First-principles data

compound  space group  system  method  remark  result
SrBaOS  P4/mmm  -  DFT (PBE)  -  lowest optical phonon at the zone centre (negative if imaginary) -163.9 cm⁻¹
Al2Ru  I4/mmm  -  DFT (PBEsol)  -  lowest optical phonon at the zone centre (negative if imaginary) 252.6 cm⁻¹
Cd2PI  R3m  (0001) biaxial strain, ε = -0.75%  DFT (PBEsol)  -  lowest optical phonon at the zone centre (negative if imaginary) 33.49 cm⁻¹
PtHfS2Se2  Pm  [010]–[100] shear strain: +6.75%  r2SCAN+rVV10  -  lowest optical phonon at the zone centre (negative if imaginary) 67.43 cm⁻¹
Cu2MnTiS4  I-42m  -  MACE-MPA-0 (machine-learned potential)  not the ground state  lowest optical phonon at the zone centre (negative if imaginary) 60.58 cm⁻¹
ordered Hg0.5Zn0.5Se0.5Te0.5  R3m  +2% uniaxial deformation along [11-20]  Stillinger-Weber (force field)  -  lowest optical phonon at the zone centre (negative if imaginary) 56.01 cm⁻¹
CdScS2Cl  P2/m  -  MACE-MPA-0 (machine-learned potential)  -  lowest optical phonon at the zone centre (negative if imaginary) -95.65 cm⁻¹
ordered HgS0.5Te0.5  P-4m2  -  DFT (PBEsol)  -  lowest optical phonon at the zone centre (negative if imaginary) 19.60 cm⁻¹
indium monotelluride (InTe)  P63/mmc  +1.6% uniaxial deformation along [11-20]  DFT-LDA  -  lowest optical phonon at the zone centre (negative if imaginary) 19.35 cm⁻¹
MoTa2C3  I4/mmm  -  PET-OMat-S (machine-learned potential)  -  lowest optical phonon at the zone centre (negative if imaginary) 108.9 cm⁻¹
inverse perovskite Sr3NSb  -  -  DFT (PBEsol)  -  lowest optical phonon at the zone centre (negative if imaginary) 76.55 cm⁻¹
Ir6GeSi2  P-62m  -  MACE-MPA-0 (machine-learned potential)  -  lowest optical phonon at the zone centre (negative if imaginary) -39.75 cm⁻¹
ordered K0.5Na0.5GaTe2  I422  +2% uniaxial deformation along [110]  DFT (PBEsol)  -  lowest optical phonon at the zone centre (negative if imaginary) 46.43 cm⁻¹
Co2ZnSe4  Fd-3m  -  MACE-MPA-0 (machine-learned potential)  -  lowest optical phonon at the zone centre (negative if imaginary) 96.05 cm⁻¹
wurtzite cadmium selenide  P63mc  (11-20) biaxial strain, ε = +1.6%  bond-order (force field)  -  lowest optical phonon at the zone centre (negative if imaginary) 56.27 cm⁻¹
lead selenide (PbSe)  -  2D sheet, uniaxially strained in-plane by -0.5%, normal to a shortest lattice vector  DFT (r2SCAN)  -  lowest optical phonon at the zone centre (negative if imaginary) 11.80 cm⁻¹
LiYTe2  R3m  -  DFT (PBE)  -  lowest optical phonon at the zone centre (negative if imaginary) 23.54 cm⁻¹; mean electronic relative permittivity 5.335; long-wavelength refractive index (mean over directions) 2.310; birefringence (extraordinary less ordinary index) 0.086
KNa2AuO2  I4mm  -  PBEsol+D4  -  lowest optical phonon at the zone centre (negative if imaginary) 98.73 cm⁻¹
TiPbLiH6  F-43m  -  PET-OMat-S (machine-learned potential)  -  lowest optical phonon at the zone centre (negative if imaginary) -273.1 cm⁻¹
Sn3HfO8  Cmmm  -  DFT (PBE)  -  lowest optical phonon at the zone centre (negative if imaginary) 99.11 cm⁻¹
ordered GaTe0.5Se0.5  R3m  -  MACE-MPA-0+D3(BJ) (machine-learned potential)  -  lowest optical phonon at the zone centre (negative if imaginary) 51.16 cm⁻¹
ordered Mg0.5Zn0.5Se  P3m1  (0001) biaxial strain, ε = +1.6%  PET-OMAD-S+D3(BJ) (machine-learned potential)  -  lowest optical phonon at the zone centre (negative if imaginary) 46.26 cm⁻¹
NiCuBaP2  I-4m2  -  MACE-MPA-0 (machine-learned potential)  -  lowest optical phonon at the zone centre (negative if imaginary) 78.28 cm⁻¹
Al2NiTi  I4/mmm  +3% uniaxial deformation along [001]  DFT (PBE)  -  lowest optical phonon at the zone centre (negative if imaginary) 140.0 cm⁻¹